r2SCAN gives FeIr8 in I4/mmm a mean atomic volume of 14.0 Å³ per atom.